Computed values

[G0W0@r²SCAN + r²SCAN relaxation energies] cubic dysprosia, substitutional Se on the O site (Se_O) (remark: an unsure finite-size correction; the carriers may be the host's own; a charge may not be stable; the host's gap may be too narrow; not converged with the cell's size; not checked against measurements; 4f levels left out): transition level above valence band (+6/+4) = 0.43 eV
[HSE06 hybrid DFT] α-aluminium fluoride [R-3c], substitutional vanadium on the Al site (remark: less sure for a partly filled d or f shell; the carriers may be the host's own; a charge may not be stable; the host's gap may be too narrow; this method missed its lab check): transition level above valence band (+2/+1) = 1.09 eV, transition level below conduction band (+2/+1) = 9.45 eV
[HSE06 hybrid DFT] α-quartz germania [P3121], substitutional Y on the Ge site (Y_Ge), overall spin moment 1 μB when the defect charge is +2, 2 μB when it is +1 (remark: it has rearranged away from the named sites; the same atoms are lower as another defect; the spin is unsure; may be a broken-symmetry spin state): transition level above valence band (+2/+1) = 0.55 eV, transition level below conduction band (+2/+1) = 5.03 eV
[r²SCAN with HSE06 band edges] tetragonal perovskite BTO, substitutional Cu on the Ti site (Cu_Ti) (remark: the perfect host is probably unstable at 0 K; less sure for a partly filled d or f shell; a charge may not be stable; the host's gap is unsure; this method missed its lab check): transition level above valence band (0/-1) = 0.45 eV, transition level below conduction band (0/-1) = 2.86 eV
[r²SCAN+rVV10 with HSE06 band edges] rocksalt lead selenide [Fm-3m], substitutional Sn on the Se site (Sn_Se) (remark: spin-orbit coupling matters here, and is left out; a charge may not be stable; this method missed its lab check): transition level above valence band (+4/0) = 0.28 eV, transition level below conduction band (+4/0) = 0.44 eV
[DD-r²SCAN] theta-aluminum oxide, Al vacancy (V_Al), Al site with O coordination number 4 and average bond distance 1.77 Å, supercell moment 1 μB for charge -2, 0 μB for charge -3 (remark: an unsure charge correction): transition level above valence band (-2/-3) = 3.69 eV, transition level below conduction band (-2/-3) = 4.96 eV
[r²SCAN+rVV10 with HSE06 band edges] stibnite Sb2S3 [Pnma], P on Sb's site, on the 4c site with 6 S neighbours at a mean 2.84 Å (remark: a lower state may be missing): transition level above valence band (+2/0) = 0.52 eV, transition level below conduction band (+2/0) = 1.31 eV, transition level above valence band (0/-2) = 1.50 eV, transition level below conduction band (0/-2) = 0.32 eV
[G0W0@r²SCAN + r²SCAN+rVV10 relaxation energies] cubic cadmium telluride, Pd in an interstitial position (Pd_i) (remark: a lower state may be missing; spin-orbit coupling matters here, and is left out; less sure for a partly filled d or f shell; not converged with the cell's size; not checked against measurements): transition level above valence band (+1/0) = 0.36 eV
[r²SCAN with HSE06 band edges] tetragonal PTO [P4mm], substitutional Mn on the Ti site (Mn_Ti) (remark: not converged with the cell's size; less sure for a partly filled d or f shell; a charge may not be stable; the host's gap is unsure; this method missed its lab check): transition level above valence band (+1/0) = 0.04 eV, transition level below conduction band (+1/0) = 3.02 eV
[rev-vdW-DF2] manganese substituting for molybdenum next to one hydrogen adatom in free-standing monolayer 2H-MoTe2 (remark: the same atoms are lower as another defect; such values missed their lab check): transition level above valence band (-1/-2) = 1.76 eV, transition level below conduction band (-1/-2) = -0.65 eV, transition level relative to the vacuum level (-1/-2) = -3.32 eV
[DD-r²SCAN] 4H-silicon carbide [P63mc], substitutional Mg on the Si site complexed with substitutional Mg on the Si site (Mg_Si–Mg_Si), ground-state configuration in each charge state (remark: the spin is unsure; not checked against measurements): transition level above valence band (+1/0) = 0.48 eV, pressure coefficient of the transition level's height above the valence band (+1/0) = 0 meV/GPa, pressure coefficient of the transition level's depth below the conduction band (+1/0) = 3 meV/GPa
[r²SCAN+rVV10 on r²SCAN geometries] Al atom inserted into amorphous GeSe2, averaged over the lowest-energy site in each cell (remark: not checked against measurements; a learned potential made the glass; the guest binds to a flaw of the glass in some cells; a charge between them is left out, as it didn't stay on the guest; inside a band): transition level above valence band (+3/+1) = -0.47 eV
[HSE06 hybrid DFT] MgZnSe2 [P-4m2], Si on Se's site, an ordered alloy (remark: a charge may not be stable; the host's gap may be too narrow): transition level above valence band (-1/-2) = 2.94 eV, transition level below conduction band (-1/-2) = 0.00 eV
[HSE06 hybrid DFT] cubic BAs, copper at the boron position, spin-polarized, total moment 1 μB at charge state -1 and 0 μB at charge state -2: transition level above valence band (-1/-2) = 0.99 eV, transition level below conduction band (-1/-2) = 0.83 eV
[r2SCAN meta-GGA] diamond cubic silicon [Fd-3m], Se at a substitutional site complexed with Zn at a substitutional site (Se_Si–Zn_Si), ground-state configuration in each charge state (remark: one charge would lose its carrier to a band): transition level above valence band (+1/0) = -0.10 eV, pressure coefficient of the transition level's height above the valence band (+1/0) = -5 meV/GPa, pressure coefficient of the transition level's depth below the conduction band (+1/0) = -13 meV/GPa
[DD-PBE0 on r²SCAN geometries] Co atom inserted into amorphous TiSi2O6, averaged over the lowest-energy site in each cell (remark: not checked against measurements; a learned potential made the glass; charge or spin leaves the guest in some cells; this method may prefer other sites): transition level above valence band (+2/+1) = 4.59 eV
[DD-RSH-CAM] rhombohedral bismuth(III) selenide, substitutional Cr on the Bi site (Cr_Bi) (remark: spin-orbit coupling matters here, and is left out; less sure for a partly filled d or f shell; this method missed its lab check): transition level above valence band (0/-1) = 0.49 eV, transition level below conduction band (0/-1) = 0.26 eV
[HSE06 hybrid DFT] Zn4SeS3 [P-43m], F on S's site, an ordered alloy (remark: the host's gap may be too narrow; this method missed its lab check): transition level above valence band (+1/-1) = 2.32 eV, transition level below conduction band (+1/-1) = 0.72 eV
[HSE06 hybrid DFT] orthorhombic antimony triselenide, Si in an interstitial position (Si_i) (remark: a lower state may be missing; this method missed its lab check): transition level above valence band (+4/+2) = 0.45 eV, transition level below conduction band (+4/+2) = 1.00 eV, transition level above valence band (+2/0) = 1.39 eV, transition level below conduction band (+2/0) = 0.05 eV
[HSE06 hybrid DFT] ordered Hf0.5Zr0.5O2 [P21], substitutional Cd on the Zr site (Cd_Zr), atomically ordered alloy (remark: the host's gap may be too narrow): transition level above valence band (0/-2) = 1.20 eV, transition level below conduction band (0/-2) = 4.54 eV
[HISS] zincblende gallium arsenide, substitutional Mg on the Ga site complexed with H in an interstitial position (Mg_Ga–H_i), total magnetic moment 1 μB for q = -1 and 0 μB for q = -2, metastable configuration at q = -1 (remark: one charge is never the lowest (negative U); the pair isn't bound at some charges; this method missed its lab check): transition level above valence band (-1/-2) = 0.45 eV, transition level below conduction band (-1/-2) = 1.27 eV
[r2SCAN meta-GGA] wurtzite GaN [P63mc], Li on Ga's site next to Mn on Ga's site, in its lowest form at each charge (remark: not checked against measurements): transition level above valence band (0/-1) = 1.23 eV, pressure coefficient of the transition level's height above the valence band (0/-1) = 8 meV/GPa, pressure coefficient of the transition level's depth below the conduction band (0/-1) = 28 meV/GPa
[HSE06 hybrid DFT] LiNbO3-type lithium tantalate, substitutional Ag on the Li site (Ag_Li) (remark: less sure for a partly filled d or f shell; a charge may not be stable; the host's gap is unsure): transition level above valence band (+4/+3) = 0.77 eV, transition level below conduction band (+4/+3) = 4.65 eV, transition level above valence band (+3/+2) = 0.92 eV, transition level below conduction band (+3/+2) = 4.50 eV, transition level above valence band (+2/+1) = 1.52 eV, transition level below conduction band (+2/+1) = 3.91 eV
[HSE06 hybrid DFT] ordered GeSe0.75S0.25 [P-1], substitutional Sn on the Se site (Sn_Se), alloy with ordered site occupancy, 2i crystallographic site with 3 adjacent germanium atoms, 2.57 Å away on average: transition level above valence band (+4/+2) = 0.31 eV, transition level below conduction band (+4/+2) = 1.16 eV, transition level above valence band (+2/0) = 0.33 eV, transition level below conduction band (+2/0) = 1.14 eV